DFT results

formula	symmetry	case	method	remark	result
SiCl2I2 on the Si-terminated IrSi(011) surface (axes b < a < c)	-	-	optB88-vdW//rev-vdW-DF2	the same calculation in rev-vdW-DF2 missed its lab check on binding energies	adsorption free energy in the harmonic approximation at 200 °C and 10 Pa 0.44 eV; adsorption free energy in the harmonic approximation at 300 °C and 10 Pa 0.69 eV; adsorption free energy in the harmonic approximation at 400 °C and 10 Pa 0.95 eV
a-SiCN:H with 39 at.% H (modeled as Si36N22C28H54)	-	reaction Si-N + NH3 → Si-NH2 + H-N of one molecule with one Si-N bond, mean over 3 typical bonds	r2SCAN+rVV10	barely checked against measurements; the glass is a bond-switching model; probably about 0.2 eV too low, to judge by coupled cluster on molecules; at some sites the attacked bond doesn't fully break; at some sites a higher saddle may lie on the way	TS energy (relative to the isolated molecule and bare glass) 2.31 eV; energy barrier relative to the most stable pre-reaction complex at the bond 2.49 eV
HfCl4 adsorbed on AlN(10-10) with one OH on each top Al and one H on each top N	-	coverage 1.08 per nm², intact	r2SCAN+rVV10	the surface is metastable, as it has a lower form	shortest interfacial Hf-O bond, adsorbate Hf to substrate O 2.23 Å; shortest N-H···Cl hydrogen bond length, from surface H to acceptor Cl 2.53 Å; largest-magnitude change in Hf-Cl bond length on adsorption (signed) 0.191 Å
amorphous InGaZnO4 of low density (5.53 g/cm³)	-	Ga atom (with a share of the trapped electrons; neighbours O at 1.89, 1.90 and 1.93 Å; nearest metal Zn at 2.42 Å; 3.73 Å from the defect) at interstitial H (charge -1; as a hydroxyl; nearest metals Zn at 2.4 Å, Zn at 2.6 Å, In at 2.8 Å, Zn at 3.2 Å and In at 3.3 Å)	r2SCAN ΔSCF	not checked against measurements; a learned potential made the glass; metals trap two of the electrons, and in HSE06 such forms are almost never as stable as charge +1; without the cell's charged background, about 0.2 eV higher per unit of positive charge	core-electron binding energy shift ΔCEBE of Ga 2p from the Ga mean in the defect-free film -0.74 eV
a-InGaZnO (In:Ga:Zn = 4:2:3)	-	Zn atom (bonded to 4 O; 3.86 Å from the defect) at an O vacancy (charge +2; the missing O was bonded to 2 In and 2 Zn; nearest metals In at 2.2 Å, Zn at 2.3 Å, Zn at 2.4 Å, In at 2.5 Å and In at 3.4 Å)	r2SCAN	such values missed their lab check; a learned potential made the glass	⁶⁷Zn quadrupolar coupling constant C_Q -19.5 MHz; EFG asymmetry parameter η 0.17
electron-impact cracking of InCl2(OCH2CF3) gas to InCl2⁺ + OCH2CF3 + 2e⁻	-	-	PBE0-D3(BJ)//ωB97X-D3(BJ)	not checked against measurements	thermodynamic energy threshold E_thr at 0 K 11.03 eV
Zr3Cu4Si2	P-62m	r2SCAN structure	PBEsol	-	mean Fermi velocity v_F 2.63 ×10⁵ m/s
gas-phase dissociation Si(iBu)F2 → Si(iBu)F + F	-	-	ωB97M-V//ωB97X-D3(BJ)	not checked against measurements	0 K bond dissociation energy 5.02 eV
a-SiO2 surface with OH coverage of 4.1 nm⁻²	-	etch step (*O)3SiCl + HCl(g) + H2O(g) → (*O)2SiCl2 + *OH + H2O(g) (HCl breaking the Si-O back bond, with H2O as the proton's relay), at the Si that starts bonded to O at 1.60, O at 1.62, O at 1.64 and Cl at 2.04 Å, whose 1.64 Å bond breaks, 1.45 nm² cell	HSE06-D3(BJ)//r2SCAN+rVV10	r2SCAN+rVV10 missed its lab check on barriers; one patch of a glass that a learned potential made; one site of one small amorphous model; the reference surface relaxed to a lower form; the surface is metastable, as it has a lower form	reaction barrier measured from the adsorbed initial state 1.17 eV; transition state energy E_TS referenced to the free reactants 0.13 eV; reverse barrier from the adsorbed products 1.82 eV
vapor-phase conversion of RhH(CO)3 into RhH3(CO)3 via H2 oxidative addition	-	-	transition-state theory with Eckart tunneling on PBE0-D3(BJ)//ωB97X-D3(BJ)	the same calculation in ωB97M-V missed its lab check on rates; a lower saddle may exist; overstated, as the saddle lies below the reactants; may be far slower at low pressure	log10 of the high-pressure-limit rate constant (cm³ molecule⁻¹ s⁻¹) at 100 °C -12.9; log10 of the high-pressure-limit rate constant (cm³ molecule⁻¹ s⁻¹) at 200 °C -12.7; log10 of the high-pressure-limit rate constant (cm³ molecule⁻¹ s⁻¹) at 300 °C -12.6; log10 of the high-pressure-limit rate constant (cm³ molecule⁻¹ s⁻¹) at 400 °C -12.5
W_Ga with added H near the a-Al2O3/a-InGaZnO4 interface	-	6.7 Å into the amorphous InGaZnO4 from interface 1	HSE06	one site in one model	net spin magnetic moment in charge state +4 0.00 Bohr magnetons
monoclinic HfO2	P21/c, No. 14	Co in an interstitial position (Co(i)), charge +1, spin 1, about Ci symmetry, nucleus: Hf with 7 O at 2.03 to 2.27 Å, 4.7 Å from the atom with the most spin, mean of 2 alike	DD-PBE0 on HSE06 geometries	hardly checked against measurements for such a metal; the isotropic part lacks core polarization	isotropic hyperfine coupling constant of ¹⁷⁷Hf 1.30 MHz; axial hyperfine constant b of hafnium-177 with A∥ = a + 2b 0.17 MHz
gas-phase reaction [In(NEtMe)3]2 → 2 In(NEtMe)3	-	-	a collision-limit estimate on ωB97M-V//PBE0-D3(BJ)	not checked against measurements	upper bound on log10(k∞/s⁻¹) at 200 °C 0.5; upper bound on log10(k∞/s⁻¹) at 300 °C 4.3; upper bound on log10(k∞/s⁻¹) at 400 °C 6.9
reaction 3 Mo(CO)6(g) + 2 SiH2I2(g) → Mo3Si(s) + SiI4(g) + 18 CO(g) + 2 H2(g)	-	-	rev-vdW-DF2	this method missed its lab check, putting depositions too far uphill	reaction energy (electronic) 13.80 eV; ΔG_rxn (200 °C, each gas at 1 bar) 2.19 eV; ΔG_rxn (300 °C, each gas at 1 bar) -0.01 eV; ΔG_rxn (400 °C, each gas at 1 bar) -2.18 eV
N DB with two Si back bonds near the Si4O5N2/(001) Si interface	-	3.7 Å into the amorphous Si4O5N2 from interface 2, total charge 0, reaction: N-H → bare N + H on a nearby anion	r2SCAN + harmonic transition-state theory	one path at one site in one model; only H's modes are counted; no tunnelling; not checked against measurements	H/D KIE for the forward step at 125 °C 2.6; H/D KIE for the forward step at 400 °C 2.0; kinetic isotope effect on the reverse rate constant, k_H/k_D, at 125 °C 2.5; kinetic isotope effect on the reverse rate constant, k_H/k_D, at 400 °C 1.9
β-Si3N4	-	Si vacancy defect paired with a N vacancy defect (Vac(Si)–Vac(N)), charge +1, spin 1, on the N site with 3 Si at a mean 1.73 Å, about C1 symmetry, nucleus: N with 3 Si at 1.70 to 1.74 Å, 4.83 Å from the atom with the most spin, mean of 2 alike	HSE06	-	integrated p spin density inside the atomic PAW sphere 0.033 electrons
amorphous In-Ga-Zn oxide (In:Ga:Zn = 1:1:2)	-	Zn atom (bonded to 5 O at 1.97 to 2.29 Å), defect-free, quenched sample 6	r2SCAN	such values missed their lab check; a learned potential made the glass	⁶⁷Zn quadrupolar coupling constant C_Q 30.9 MHz; EFG asymmetry parameter η 0.63
elementary step CH3CHCHC* + * → CH2CHCHC* + H* on W(110)	-	-	harmonic transition-state theory on optB88-vdW//rev-vdW-DF2	the same calculation in rev-vdW-DF2 missed its lab check on barriers	lg(k_fwd/s⁻¹) at 200 °C 8.1; lg(k_fwd/s⁻¹) at 300 °C 9.0; lg(k_fwd/s⁻¹) at 400 °C 9.6; log10 k_b (s⁻¹ per site, unit coverages) at 300 °C 3.4
CH3C(CH2)CH2 adsorbed on Al-terminated Al3Ta(110)	-	-	r2SCAN+rVV10//rev-vdW-DF2	the same calculation in rev-vdW-DF2 missed its lab check	formation energy ΔE_f with respect to gaseous CH4 and H2 3.03 eV
C on B's site beside P on N's site in free-standing monolayer h-BN	-	-	r2SCAN+rVV10	depends on the cell's size; not checked against measurements	E_bind (neutral pair from neutral constituents, positive if bound) 1.07 eV
Ti	P63/mmc, No. 194	slip by 1/3[-12-10] on the (10-10) plane	r2SCAN	-	Burgers vector magnitude of the slip 2.936 Å
HfO2 layer on the (0001) surface of GaN	-	Hf atom (bonded to 7 O at 1.98 to 2.59 Å; 4.8 Å into the amorphous HfO2 from the interface at the Ga face (0001) of GaN) in a stack	HSE06	one small model of the interface	IAO partial charge on Hf in the ground state 1.54 e
clean Mo(110) surface	-	tricarbonyl(cycloheptatriene)molybdenum adsorbed on a full inhibitor layer of acetylacetone (enol) (bound by Hacac → C5H7O2* + ½ H2; 3.3 per nm²), 1.54 nm² cell	optB88-vdW//r2SCAN+rVV10	not checked against measurements	molecular E_ads, negative for exothermic adsorption -0.81 eV
amorphous In-Ga-Zn oxide (In:Ga:Zn = 1:3:6)	-	O atom (bonded to 1 In and 3 Zn at 1.98 to 2.09 Å), defect-free, quenched sample 1	LAK on r2SCAN geometries	such values missed their lab check; a learned potential made the glass; the sign means little, as η is near 1	nuclear quadrupole coupling constant C_Q of ¹⁷O 1.80 MHz
Co(tmeda)(CH3)Cl adsorbed on Co(0001)	-	tmeda: tetramethylethylenediamine	rev-vdW-DF2	this method missed its lab check; some starts fell apart, so it may be short-lived	formation energy referenced to solid Co and gas-phase CH4, NH3, HCl and H2 5.25 eV
F-for-O substitution in amorphous In-Zn oxide with 5 In to every 1 Zn	-	at an O site originally bonded to In at 2.09 Å, In at 2.10 Å, In at 2.16 Å	DD-PBE0	a learned potential made the glass; not checked against measurements; one site in one model; may include the glass's own relaxation; the ion has left its site, so it's more like an interstitial near a neutral vacancy	(−/+) thermodynamic transition level below the conduction band edge -0.84 eV
dissociative electron capture by gaseous CoCl2 to give CoCl + Cl⁻	-	-	CCSD(T)//ωB97X-D3(BJ)	not checked against measurements; spin-contaminated	thermodynamic energy threshold E_thr at 0 K 0.90 eV
(111) surface of SrF2	-	reaction SrH2* → Sr vacancy + SrH2(g) at a top Sr atom (originally bonded to 7 F), 1.29 nm² cell	rev-vdW-DF2//r2SCAN+rVV10	not checked against measurements	energy required for desorption of the etch product 5.91 eV
Ni2SrP4	Fddd, No. 70	r2SCAN structure, axes a < b < c	r2SCAN + Boltzmann transport with a constant mean free path	this method missed its lab check; the bands' parts of the mean Hall coefficient nearly cancel, so unequal scattering could change even its sign	apparent carrier concentration from the magnitude of the mean Hall coefficient at 295 K 6.29 ×10²² cm⁻³; Hall mobility μ_H at 295 K per nanometer of mean free path 0.405 cm2/V·s
diamond cubic Si	Fd-3m, No. 227	Au at a substitutional site paired with Al at a substitutional site (Au(Si)–Al(Si)), charge +1, spin 1/2, about Cs symmetry, nucleus: Si with 4 Si at 2.35 to 2.36 Å, 3.74 Å from the atom with the most spin, mean of 2 alike	DD-PBE0 on HSE06 geometries	the isotropic part lacks core polarization	²⁹Si Fermi contact term -11.4 MHz; axial spin-dipolar term b of the ²⁹Si A-tensor (A∥ = a_iso + 2b) -4.16 MHz
one Pt adatom on Stone-Wales-defective free-standing graphene	-	where it lands, in a periodic sheet of 72 atoms	r2SCAN+rVV10	-	vacuum level on the atom's side minus Fermi level 4.13 eV
gas-phase dissociative electron attachment e⁻ + HMe-amd → CH3NC(CH3)NH⁻ + CH3	-	parent molecule: N,N'-dimethylacetamidine	CCSD(T)//ωB97X-D3(BJ)	not checked against measurements	thermodynamic energy threshold E_thr at 0 K 1.37 eV